Computed values

Compound	Space group	Theory	Direct-transition absorption onset at α = 1 × 10⁴ cm⁻¹ [eV]	Calculated offset of the absorption onset above the band gap [eV]	Direct-transition absorption onset at α = 10 × 10⁴ cm⁻¹ [eV]	Optical absorption coefficient for vertical transitions at a wavelength of 589 nm [per μm]	η_max of an ideal 0.5 μm thick solar cell (direct transitions only) [%]
Na3Li2Br3Cl2	I4/mmm	r²SCAN+rVV10 shifted to the HSE06 gap	5.56	0.02	6.43	0.00	0.0